zinc blende InAs, substitutional erbium on the indium site, neutral charge state, defect density 1×10²⁰ cm⁻³ | HSE06 (partly with r2SCAN force constants) + T-matrix and Boltzmann transport (remark: the same calculation in r2SCAN missed its lab check) | mean defect scattering rate of 0.5 THz phonons: 0.20 ns⁻¹ | mean defect scattering rate of 1 THz phonons: 7.6 ns⁻¹ | mean defect scattering rate of 1.5 THz phonons: 71 ns⁻¹ | mean defect scattering rate of 2 THz phonons: 26 ns⁻¹
SiMe3(OEt) adsorbed on amorphous SiO2 with 2.1 OSiMe3 and 2.1 OH per nm², molecular adsorbate, areal density 0.69 nm⁻² | r2SCAN+rVV10 (remark: one small patch, and a learned potential made the glass; the surface is metastable, as it has a lower form) | Bader net charge on the adsorbed molecule or its fragments: 0.04 e | vacuum level shift upon adsorption: -0.38 eV
amorphous indium-zinc oxide (1:1 In:Zn), O atom (bonded to 3 In and 1 Zn; 3.30 Å from the defect) at interstitial H (charge +1; as a hydroxyl; nearest metals In at 2.5 Å, In at 2.7 Å, In at 2.7 Å, Zn at 2.8 Å and Zn at 2.9 Å) | r²SCAN (remark: such values missed their lab check; a learned potential made the glass; includes a lasting rearrangement of the glass) | NQCC C_Q for ¹⁷O: -2.13 MHz | EFG asymmetry parameter η: 0.84
gaseous SOBr, name: bromooxosulfur | B2GP-PLYP-D3(BJ)//ωB97X-D3(BJ) (remark: not checked against measurements) | IE_v: 9.45 eV | IE_ad: 9.34 eV | electron affinity at the fixed neutral geometry: 1.57 eV
OSiO adsorbed on Si-terminated Mo3Si(110) | optB88-vdW//rev-vdW-DF2 (remark: the same calculation in rev-vdW-DF2 missed its lab check) | reaction energy to form it from the gases H2O, SiH4 and H2: -2.65 eV
short-circuited Ti(0001)/Pca2_1-Hf0.5Zr0.5O2(111)/Ti(0001) heterostructure, hcp titanium strained onto a cation-ordered film of 6 cation planes, sharp-interface monodomain model, polarization relative to the cubic CaF₂-type structure | HSE06 band edges on the r2SCAN+rVV10 line-up (remark: this method missed its lab check; the electrode is strained by up to 7.9%; an electrode reconstructed) | electron injection barrier at the electrode from which the polarization points away: 1.43 eV | φBn at the interface where P points from the film into the electrode: 1.56 eV | hole SBH at the interface on the tail side of the polarization vector: 4.30 eV | hole barrier Φh at the interface with positive bound polarization charge: 4.16 eV
Si2N2O with an amorphous structure, reaction Si-N + H2O → Si-OH + H-N of one molecule with one Si-N bond, average of 3 typical bonds | r2SCAN+rVV10 (remark: barely checked against measurements; a learned potential made the glass; probably about 0.2 eV too low, to judge by coupled cluster on molecules; at some sites the attacked bond doesn't fully break; at some sites it includes the molecule's move from another atom, where it may react more easily) | activation energy relative to the molecule's lowest-energy state next to the bond: 2.37 eV
amorphous InGaZnO4 of low density (5.53 g/cm³), In atom (bonded to 5 O at 2.03 to 2.40 Å), defect-free, quenched sample 1 | LAK on r2SCAN geometries (remark: such values missed their lab check, which had only other elements; a learned potential made the glass; the sign means little, as η is near 1) | ¹¹⁵In nuclear quadrupole coupling constant (C_Q): 253 MHz
reactant complex of the gas-phase ligand exchange Ni(acac)2 + AlCl3 → Ni(acac)Cl + Al(acac)Cl2, triplet; acac: acetylacetonate | PW6B95-D3(BJ)//ωB97X-D3(BJ) (remark: not checked against measurements; a ground state's spin is unsure) | H(298 K) − ΣH(free reactants, 298 K): -170.7 kJ mol⁻¹
Ti(NH3)Cl3(ads) → TiCl3(ads) + NH3(ads) on mixed-terminated (N/Ti) TiN(100) | harmonic transition-state theory on optB88-vdW//rev-vdW-DF2 (remark: the same calculation in rev-vdW-DF2 missed its lab check on barriers; a lower minimum than the products' lies just after the saddle) | log₁₀(k_−1/s⁻¹), reverse step, per site with θ = 1 for each reacting adsorbate, T = 300 °C: 9.4
Ru(0001)-p(2×2)-O (θ = 1/4, hcp sites), Hf atom (bonded to H and 12 C) of intact adsorbed HfCp2Me2, 0.99 nm⁻² coverage | r2SCAN+rVV10 (remark: at best metastable, as a reacted form is lower) | bond distance R(Hf–H): 2.23 Å | smallest bonded Hf–C distance: 2.24 Å | Hf-C bond length (max): 2.53 Å | height along the surface normal, measured from the adsorbate-free slab's topmost heavy atom: 3.3 Å
fluorinated monoclinic HfO2(001), with 7.6 bridging F per nm², after replacing 3.8 O per nm² by 2 F each, 1.05 nm² cell | r2SCAN+rVV10 (remark: the starting surface has a lower form) | valence band maximum of the slab relative to vacuum: -9.38 eV | lowest unoccupied state of the slab, referenced to the vacuum level: -4.66 eV
decomposition of adsorbed SiCl2OCH(CH2N(CH3)2)(CH3) to adsorbed SiClOCH(CH2N(CH3)2)(CH3) and adsorbed Cl over the Ni/Si-terminated (111) surface of NiSi | r2SCAN+rVV10//rev-vdW-DF2 (remark: the same calculation in rev-vdW-DF2 missed its lab check) | forward barrier Ea,fwd, referenced to the adsorbed reactant: 0.17 eV
a-InGaZnO (In:Ga:Zn = 2:1:1), O atom (bonded to 2 In and 2 Ga; 3.09 Å from the defect) at an O vacancy (charge 0; the missing O was bonded to 3 In and 1 Zn; nearest metals In at 1.8 Å, In at 2.0 Å, Zn at 2.1 Å, In at 2.6 Å and Ga at 3.3 Å) | r²SCAN (remark: not checked against measurements; a learned potential made the glass; with the core hole its sign may differ) | initial-state O 1s binding energy relative to the average for oxygen in the defect-free film: -0.17 eV | defect-induced initial-state shift in the O 1s binding energy of the same atom: 0.09 eV
reaction CH* → C* + H* on N-terminated ε-TaN(10-11) | harmonic transition-state theory on rev-vdW-DF2 (remark: this method missed its lab check on barriers) | base-10 logarithm of the forward reaction rate constant in s⁻¹ at 200 °C: -5.9 | base-10 logarithm of the forward reaction rate constant in s⁻¹ at 300 °C: -2.5 | base-10 logarithm of the forward reaction rate constant in s⁻¹ at 400 °C: -0.2 | log₁₀(k_−1/s⁻¹), reverse step, per site with θ = 1 for each reacting adsorbate, T = 300 °C: 1.9
PtSbSe (P213), r2SCAN structure | HSE | ρ₀λ product (constant mean free path approximation): 22.5 ×10⁻¹⁶ Ω m²
missing O atom with H added, near the boundary of amorphous Al2O3 on amorphous InGa3Zn2O8, distance from interface 1 into the amorphous InGa3Zn2O8: 2.6 Å | HSE (remark: one site in one model; the glass itself may hold the carrier; the passivant doesn't stay bonded at the defect; includes a wider rearrangement of the stack; this method missed its lab check) | trap energy ET − EV for the +3/+1 transition, with respect to the a-InGa3Zn2O8 valence band: 2.63 eV
TiO2:Al (rutile, 2 Al_Ti + 1 V_O in 8 f.u.), lowest-energy configuration found, (100) film under -1% biaxial strain, space group P1 | DD-PBE0 on r2SCAN+rVV10 geometries (remark: not checked against measurements) | calculated E_gap: 3.78 eV
a-InGaZnO (In:Ga:Zn = 1:1:4), O atom (bonded to 1 In and 3 Zn; 3.50 Å from the defect) at an O vacancy (charge 0; the missing O was bonded to 4 Zn; nearest metals Zn at 1.7 Å, Zn at 1.8 Å, Zn at 2.0 Å, Zn at 2.1 Å and Zn at 2.8 Å) | LAK on r2SCAN geometries (remark: such values missed their lab check; a learned potential made the glass) | NQCC C_Q for ¹⁷O: -3.12 MHz
SiH3N(CH3)2 adsorbed on Ni-terminated δ-Ni2Si(100) (axes b < a < c) precovered with 1.3 iPr-amd per nm², 1.57 nm² cell, iPr-amd: N,N'-diisopropylacetamidinate | RPBE//rev-vdW-DF2 (remark: the same calculation in rev-vdW-DF2 missed its lab check on clean surfaces; the surface itself rearranges; the layer rearranges into a higher form than its reference, and a lower one may exist) | surface binding energy of the adsorbate, Eb (negative if bound): -0.54 eV
oxygen vacancy near the a-HfO2/a-SiO2 interface, 5.5 Å into the amorphous HfO2 from interface 1, total charge 0, reaction: the O vacancy + H2 → 2 H on its cations | r2SCAN+rVV10 (remark: one path at one site in one model; not checked against measurements) | IS energy referenced to the separated reactants, neutral site and gas-phase H2: 0.28 eV | apparent activation energy relative to the separated neutral site and gas-phase H2: 0.35 eV | EFS − E(site⁰) − E(H2, gas): -1.91 eV
CHCHO* on Mo(321) | r2SCAN+rVV10//rev-vdW-DF2 (remark: the same calculation in rev-vdW-DF2 missed its lab check) | reaction energy to form it from the gases CH4, H2O and H2: 0.80 eV
formation of MoO(NH3)Cl* and Cl* from MoO(NH3)Cl2* on the Mo/N-terminated β-Mo2N(001) slab | rev-vdW-DF2 (remark: this method missed its lab check) | forward barrier Ea,fwd, referenced to the adsorbed reactant: 0.02 eV
porous methylated silica glass (SiCOH) containing two CH3 groups per three Si (modeled by Si27C18O45H54), reaction Si-O + HBr → Si-Br + H-O of one molecule with one Si-O bond, at the bond giving the lowest saddle point located | rev-vdW-DF2 on r2SCAN+rVV10 geometries (remark: barely checked against measurements; the glass is a bond-switching model; probably about 0.2 eV too low, to judge by coupled cluster on molecules) | activation energy relative to the molecule's lowest-energy state next to the bond: 0.99 eV
t-Hf0.5Zr0.5O2 (112) slab in vacuum (P42/nmc, 8 cation layers), indexing cell: 3.6 × 3.6 × 5.2 Å, cation order: alternating Hf/Zr planes, HCl coverage: 3 per 37 Å² cell on each face | one-shot HSE06 on r2SCAN+rVV10 orbitals and geometries (remark: not checked against measurements) | relative energy of the parent bulk polymorph, referenced to bulk monoclinic P21/c: 125.9 meV per cation
unsupported orthorhombic TiO2(110) film (α-PbO2 type, Pbcn, 3 cation layers), clean slab, indexed to a 4.5 × 5.5 × 4.9 Å bulk cell | r2SCAN+rVV10 (remark: not checked against measurements; these methods wrongly put other TiO2 phases below rutile) | energy above the bulk P42/mnm rutile phase: 461.9 meV per cation | excess energy of the underlying bulk polymorph over bulk rutile (P42/mnm): -26.6 meV per cation
RhAl (Pm-3m), carbon trapped by the aluminum vacancy | r2SCAN+rVV10 on rescaled r2SCAN geometries (remark: not checked against measurements) | common logarithm of the vacancy content per matrix atom that puts half of the C in C–vacancy complexes at 100 °C: -9.2 | common logarithm of the vacancy content per matrix atom that puts half of the C in C–vacancy complexes at 400 °C: -5.5 | common logarithm of the vacancy content per matrix atom that puts half of the C in C–vacancy complexes at 800 °C: -3.8
antipolar orthorhombic (Pbca) HfO2 with Zr on 50% of the cation sites, with the dopants filling adjacent cation planes in turn, normal to the polar phase's a axis, σ = 0, Hf16Zr16O64 supercell | DFT-LDA | calculated E_gap (counting any defect levels): 3.97 eV
anatase TiO2 co-doped with 1 Al substituting for Ti and 1 interstitial H per 16 formula units, lowest-energy config. found, stress σ = 0 | DFT-LDA (remark: the same calculation in r2SCAN+rVV10 missed its lab check; the rutile cell can't hold a distortion that may lower it; these methods wrongly put other TiO2 phases below rutile) | total energy referenced to the rutile polymorph: -18.5 meV per formula unit
diamond-cubic Ge (Fd-3m), interstitial Cl | r2SCAN with HSE06 band edges + a hydrogenic model with r2SCAN's band mass (remark: an unsure finite-size correction; a lower state may be missing; spin-orbit coupling matters here, and is left out; too shallow, from the light mass at Γ; this method missed its lab check) | E(+/0) - E_VBM: 0.76 eV | E_CBM - E(+/0): 0.00 eV
3C-SiC (F-43m), Hf on C's site | HSE (remark: a charge may not be stable) | zero-phonon line for hole capture in charge state +1: 1.56 eV | relaxation energy for hole capture in charge state +1: 0.45 eV | mean energy of the phonons coupled to hole capture by a centre of charge +1: 49 meV | lower-bound estimate of the Huang–Rhys parameter S for hole trapping in charge state +1: 9.2 | classical barrier ΔEb for non-radiative hole capture in the +1 charge state: 0.67 eV | emission peak energy for radiative hole capture in charge state +1: 1.11 eV
graphite(0001), one impact of a neutral 14 eV Ar atom, incident at 45° from the normal, on a line that passes 2.00 Å from C at the top and 1.01 Å from C at the top, slab at 0 K, depths below the host's highest atom, negative above it | r2SCAN molecular dynamics (remark: one trajectory, not a mean) | E_kin,slab(t = 1.3 fs): 0.00 eV | E_kin,slab(t = 9.2 fs): 0.00 eV | E_kin,slab(t = 17.2 fs): 0.02 eV | E_kin,slab(t = 25.3 fs): 0.11 eV | E_kin,slab(t = 34.4 fs): 0.87 eV | E_kin,slab(t = 38.6 fs): 1.86 eV